First-principles data

[r2SCAN+rVV10] GeO2(110) (rutile) with a fluorinated surface of 5.6 terminal and 5.6 bridging F per square nanometre, etch step *GeF + HF(g) → *GeF-F + H (on 1 O) (HF splitting its H-F bond), 1.07 nm² cell (remark: other bonds change too; sensitive to the slab's thickness): Ge-F distance at the transition state (a bond that the reaction forms) = 1.99 Å, scissile F–H bond length in the transition structure = 1.03 Å, lower bound on the imaginary frequency of the transition state = 263 1/cm